DFT results

| crystal | space group | system | theory | remark | Δ(1/κ) at 300 K [m K/kW] |
|---|---|---|---|---|---|
| β-Si3N4 | P63/m | As-for-N substitution, 6h N site, neutral, As relaxed off the site, 1e20 defects/cm³, averaged over directions | r²SCAN + T-matrix and Boltzmann transport | this method missed its lab check; may not be converged in the phonon mesh; this method makes the pure crystal's conductivity far too high | 8.7 |